Computed values

ordered ZnGe0.5Si0.5As2 in I-42m by HSE06 with spin–orbit coupling => undoped Seebeck coefficient (a, 300 K) -202 μV/K, undoped Seebeck coefficient (a, 600 K) -157 μV/K, undoped Seebeck coefficient (a, 900 K) -117 μV/K, undoped Seebeck coefficient (c, 300 K) -261 μV/K, undoped Seebeck coefficient (c, 600 K) -133 μV/K, undoped Seebeck coefficient (c, 900 K) -78 μV/K
AuI7Pb2 in P-1 by HSE06 with spin–orbit coupling => undoped Seebeck coefficient (best conducting, 600 K) -715 μV/K, undoped Seebeck coefficient (best conducting, 900 K) -534 μV/K, undoped Seebeck coefficient (second, 600 K) 746 μV/K, undoped Seebeck coefficient (second, 900 K) 561 μV/K, undoped Seebeck coefficient (third, 600 K) 841 μV/K, undoped Seebeck coefficient (third, 900 K) 695 μV/K
K2AgSb in Cmcm by r2SCAN with spin–orbit coupling (remark: The undoped crystal's own electrons and holes change the coefficient by 10 μV/K or more up to 10¹⁸ per cm³ at 900 K, and the second set's often at heavier doping and lower temperature too. Those values hang on the gap, and on giving electrons and holes the same relaxation time. r2SCAN usually makes a gap too narrow. HSE06 gives these bands a gap of 1.67 eV) => undoped Seebeck coefficient (900 K) -647 μV/K
CuErPb in P63mc by r2SCAN with spin–orbit coupling (remark: The undoped crystal's own electrons and holes change the coefficient by 10 μV/K or more up to 10²⁰ per cm³ at 300 K, up to 10²¹ at 600 K and up to 10²¹ at 900 K, and the second set's often at heavier doping and lower temperature too. Those values, of which some even have their sign reversed, hang on the overlap, and on giving electrons and holes the same relaxation time. r2SCAN can close a real gap. In the DFT code and without spin-orbit coupling, HSE06 gives these bands no gap) => undoped Seebeck coefficient (300 K) -14 μV/K, undoped Seebeck coefficient (600 K) -26 μV/K, undoped Seebeck coefficient (900 K) -34 μV/K